Computed values

Within DD-PBE0 on HSE06 geometries, N at the O position complexed with B at the Si position in hafnium silicate (I41/amd, no. 141) (charge -1, spin 1/2, about Cs symmetry, nucleus: O with 1 B at 1.50 Å and 2 Hf at 2.10 to 2.18 Å, 2.56 Å from the atom with the most spin, mean of 2 alike) is found to have an isotropic ¹⁷O HFCC of -8.39 MHz, an anisotropic ¹⁷O hyperfine coupling constant b (A∥ = a + 2b) of -3.53 MHz, a ¹⁷O quadrupole coupling constant of -4.02 MHz and a Voronoi atomic spin population ρ of 0.019 electrons.

Within HSE06, Sc at the Hf position complexed with N at the O position in baddeleyite-type hafnium oxide (charge -1, spin 1/2, on the O site with 4 Hf at a mean 2.20 Å, about C1 symmetry, nucleus: O with 3 Hf at 2.04 to 2.16 Å, 2.78 Å from the atom with the most spin) (remark: this charge is never the stable one) is found to have an isotropic ¹⁷O HFCC of -8.90 MHz, an anisotropic ¹⁷O hyperfine coupling constant b (A∥ = a + 2b) of -5.58 MHz, a ¹⁷O quadrupole coupling constant of -0.68 MHz, an asymmetry parameter η of 0.67, a Voronoi atomic spin population ρ of 0.033 electrons and a N_s↑ − N_s↓ in the atom's PAW sphere of 0.001 electrons.

Within PBEsol on HSE06 geometries, N on O's site next to O on N's site in Si2N2O (Cmc21) (charge +1, spin 1/2, about C1 symmetry, nucleus: O with 3 Si at 1.77 to 1.79 Å, part of the defect, 2.86 Å from the atom with the most spin) is found to have an isotropic ¹⁷O HFCC of 3.38 MHz, an anisotropic ¹⁷O hyperfine coupling constant b (A∥ = a + 2b) of -0.10 MHz, a ¹⁷O quadrupole coupling constant of 6.21 MHz and a Voronoi atomic spin population ρ of -0.002 electrons.

Within PBEsol on HSE06 geometries, the K interstitial complexed with Zr at the Si position in alpha-quartz silica (P3221, no. 154) (charge 0, spin 1/2, about C1 symmetry, nucleus: O with 1 Si at 1.58 Å, 1 Zr at 2.03 Å and 1 K at 2.65 Å, 2.03 Å from the atom with the most spin) (remark: this charge is never the stable one) is found to have an isotropic ¹⁷O HFCC of -9.85 MHz, an anisotropic ¹⁷O hyperfine coupling constant b (A∥ = a + 2b) of -2.82 MHz, a ¹⁷O quadrupole coupling constant of -2.56 MHz and a Voronoi atomic spin population ρ of 0.051 electrons.

Within r2SCAN on HSE06 geometries, Os at the Al position in sapphire (alumina) (charge +1, spin 1, about C1 symmetry, nucleus: O with 3 Al at 1.85 to 2.00 Å and 1 Os at 1.98 Å, 1.98 Å from the atom with the most spin) (remark: not fully relaxed; in a test radical the isotropic part was over 25% off the all-electron value) is found to have an isotropic ¹⁷O HFCC of -5.65 MHz and an anisotropic ¹⁷O hyperfine coupling constant b (A∥ = a + 2b) of -5.83 MHz.

Within r2SCAN on HSE06 geometries, W on Hf's site next to interstitial H in HfZrO4 (Pc) (polar orthorhombic phase, Hf and Zr in alternate (001) planes, charge -1, spin 1, about C1 symmetry, nucleus: O with 2 Zr at 2.01 to 2.14 Å, 1 W at 2.05 Å and 1 H at 2.30 Å, 2.05 Å from the atom with the most spin) (remark: in a test radical the isotropic part was over 25% off the all-electron value) is found to have an isotropic ¹⁷O HFCC of -9.60 MHz and an anisotropic ¹⁷O hyperfine coupling constant b (A∥ = a + 2b) of 3.18 MHz.

Within PBEsol on HSE06 geometries, Rh at the Zr position in monoclinic zirconia (charge -2, spin 1/2, about C1 symmetry, nucleus: O with 3 Zr at 2.08 to 2.16 Å, 2.56 Å from the atom with the most spin) (remark: this charge is never the stable one) is found to have an isotropic ¹⁷O HFCC of -36.3 MHz, an anisotropic ¹⁷O hyperfine coupling constant b (A∥ = a + 2b) of -4.81 MHz, a ¹⁷O quadrupole coupling constant of -0.55 MHz and a Voronoi atomic spin population ρ of 0.042 electrons.

An O-site vacancy complexed with Si at the Ge position in tetragonal germanium dioxide (charge +1, spin 1/2, about C2v symmetry, nucleus: O with 1 Si at 1.76 Å and 2 Ge at 1.91 to 1.98 Å, 3.37 Å from the atom with the most spin, mean of 4 alike) was studied in r2SCAN on HSE06 geometries (remark: this charge is never the stable one; in a test radical the isotropic part was over 25% off the all-electron value), where its isotropic ¹⁷O HFCC equals -7.14 MHz and its anisotropic ¹⁷O hyperfine coupling constant b (A∥ = a + 2b) equals -1.60 MHz.

A Mg-site vacancy complexed with F at the O position in rock salt magnesium oxide (charge 0, spin 1/2, about C4v symmetry, nucleus: O with 6 Mg at 2.08 to 2.14 Å, 2.94 Å from the atom with the most spin, mean of 4 alike) was studied in HSE06 (remark: HSE06, which gave the structure, may spread the hole too far), where its isotropic ¹⁷O HFCC equals -2.14 MHz, its anisotropic ¹⁷O hyperfine coupling constant b (A∥ = a + 2b) equals -4.95 MHz, its ¹⁷O quadrupole coupling constant equals -0.72 MHz, its asymmetry parameter η equals 0.60, its Voronoi atomic spin population ρ equals 0.027 electrons and its N_s↑ − N_s↓ in the atom's PAW sphere equals 0.001 electrons.

Fe on Ga's site next to Ge on Ga's site in β-Ga2O3 (C2/m) (charge 0, spin 2, on the Ga site with 4 O at a mean 1.84 Å and the Ga site with 6 O at a mean 2.00 Å, about C1 symmetry, nucleus: O with 2 Ga at 1.79 to 1.90 Å and 1 Fe at 2.06 Å, 2.06 Å from the atom with the most spin) was studied in DD-PBE0 on HSE06 geometries, where its isotropic ¹⁷O HFCC equals -11.4 MHz, its anisotropic ¹⁷O hyperfine coupling constant b (A∥ = a + 2b) equals -1.74 MHz, its ¹⁷O quadrupole coupling constant equals -4.62 MHz and its Voronoi atomic spin population ρ equals 0.045 electrons.

Ca on Y's site next to Ca on Y's site in cubic Y2O3 (Ia-3) (charge -1, spin 1/2, on the Y site with 6 O at a mean 2.28 Å and the Y site with 6 O at a mean 2.28 Å, about C1 symmetry, nucleus: O with 3 Y at 2.25 to 2.28 Å and 1 Ca at 2.31 Å, 2.93 Å from the atom with the most spin) was studied in DD-PBE0 on HSE06 geometries (remark: this charge is never the stable one), where its isotropic ¹⁷O HFCC equals -7.18 MHz, its anisotropic ¹⁷O hyperfine coupling constant b (A∥ = a + 2b) equals -7.92 MHz, its ¹⁷O quadrupole coupling constant equals -0.67 MHz and its Voronoi atomic spin population ρ equals 0.044 electrons.

Within PBEsol on HSE06 geometries, Fe at the La position in hexagonal lanthanum oxide (charge 0, spin 5/2, about C3v symmetry, nucleus: O with 1 Fe at 1.90 Å and 3 La at 2.51 to 2.59 Å, 1.9 Å from the atom with the most spin, mean of 3 alike) is found to have an isotropic ¹⁷O HFCC of -7.30 MHz, an anisotropic ¹⁷O hyperfine coupling constant b (A∥ = a + 2b) of -0.98 MHz, a ¹⁷O quadrupole coupling constant of -1.62 MHz and a Voronoi atomic spin population ρ of 0.238 electrons.